Crystal & Symmetry & System & Theory & Result & observed \\
\hline
BeAu$_{2}$SiS$_{4}$ & No. 23 & carriers: holes, per-atom: 0.1 & r²SCAN & superconducting temperature with 0.1 holes per atom in r2SCAN 0.0 K; superconducting temperature by anisotropic theory with 0.1 holes per atom in r2SCAN 0.0 K; electron-phonon coupling λ with 0.1 holes per atom in r2SCAN 0.14; logarithmic mean energy of the phonons that couple with 0.1 holes per atom in r2SCAN 9.7 meV & - \\
titanium trialuminide & No. 139 & - & r²SCAN & density 3.44 g/cm³; energy above competing phases -68 meV/atom; cohesive energy 4.31 eV/atom; states at Fermi level 0.31 per eV per atom & TiAl3 (D0_22, I4/mmm): density = 3.369 g/cm³ \\
GeIrS$_{2}$ & No. 14 & - & r²SCANh & calculated band gap 0.69 eV & - \\
Fe2ZnGa4Ge & Pnnm & - & r²SCAN & calculated band gap 0.51 eV & - \\
RhTa$_{9}$O$_{24}$ (rhodium tantalum oxide) & No. 1 & - & HSE06 & calculated band gap 3.41 eV & - \\
Ba$_{3}$PdO$_{4}$ (barium palladium oxide) & No. 62 & - & HSE06 & calculated least direct gap 3.56 eV; calculated band gap with spin-orbit coupling 3.51 eV & - \\
NaCa$_{2}$Ga$_{2}$N$_{2}$F & No. 63 & - & r²SCAN & resistivity at 300 K of a square wire 8 nm wide in r2SCAN, with any correction for spin-orbit coupling 33.3 μΩ cm; Drude lifetime of the electrons at 300 K in r2SCAN, with any correction for spin-orbit coupling 13.7 fs; phonon-limited resistivity at 77 K by Ziman's formula in r2SCAN, with any correction for spin-orbit coupling 4.39 μΩ cm; plasma energy in r2SCAN, with any correction for spin-orbit coupling 3.84 eV; rise of the phonon-limited resistivity with temperature at 300 K in r2SCAN, with any correction for spin-orbit coupling 0.365 % per K; ratio of the highest to the lowest resistivity by direction 83.31 & - \\
RbTlEr4Ta2W4O24 & C2 & - & PBE0 & density 8.29 g/cm³; energy above competing phases 50 meV/atom & - \\
CsTmCoS3 & Cmcm & - & r²SCAN+rVV10 & free path beyond which half of the heat is carried at 300 K by the Boltzmann equation in r2SCAN 18.5 nm; share of the heat-carrying phonons' scattering that is by four-phonon collisions at 300 K by the Boltzmann equation in r2SCAN 13.3 % & - \\
Na$_{3}$Li$_{2}$Cu$_{3}$Ti$_{4}$O$_{12}$ & No. 63 & - & r²SCAN+U & shear modulus 54 GPa; Young's modulus 138 GPa & - \\
ErWB$_{4}$ (erbium tungsten boride) & No. 55 & - & r²SCAN & volume 10.4 Å³ per atom & - \\
Ag2GaAlSe4 & I-4 & - & r²SCAN & volume 24.7 Å³ per atom & - \\